Computed values

C2H12N6O6S2Zn (Fdd2) by r2SCAN+rVV10 → minimum nitrogen–hydrogen bond distance d_min 1.01 angstrom, minimum carbon–nitrogen bond distance d_min 1.33 angstrom, minimum oxygen–sulfur bond distance d_min 1.50 angstrom, minimum zinc–oxygen bond distance d_min 1.95 angstrom
FeCo5 (Cmmm) by r2SCAN → shortest Co–Co distance 2.41 angstrom, minimum iron–cobalt bond distance d_min 2.42 angstrom
BaEuCu2Te2F2 (P4mm) by r2SCAN → minimum europium–fluorine bond distance d_min 2.53 angstrom, minimum barium–fluorine bond distance d_min 2.65 angstrom, minimum copper–tellurium bond distance d_min 2.66 angstrom
monoclinic Li₄HfIrO₆ (C2) by r2SCAN → minimum iridium–oxygen bond distance d_min 2.01 angstrom, minimum lithium–oxygen bond distance d_min 2.04 angstrom, minimum hafnium–oxygen bond distance d_min 2.07 angstrom
hexagonal RbNaTl₄ (P6/mmm) by r2SCAN → shortest Tl–Tl distance 3.04 angstrom, minimum sodium–thallium bond distance d_min 3.47 angstrom, minimum rubidium–thallium bond distance d_min 4.02 angstrom
tetragonal ScFeCoB₂ (I4̄m2) by r2SCAN → shortest B–B distance 1.86 angstrom, minimum cobalt–boron bond distance d_min 2.14 angstrom, minimum iron–boron bond distance d_min 2.14 angstrom, minimum scandium–boron bond distance d_min 2.57 angstrom
orthorhombic Sc₃Mn₂IrGe₃ (Amm2) by r2SCAN → minimum manganese–germanium bond distance d_min 2.55 angstrom, minimum iridium–germanium bond distance d_min 2.57 angstrom, minimum scandium–germanium bond distance d_min 2.77 angstrom
monoclinic Rb₃PuCl₆ (P2₁/c) by r2SCAN+rVV10 → minimum plutonium–chlorine bond distance d_min 2.71 angstrom, minimum rubidium–chlorine bond distance d_min 3.18 angstrom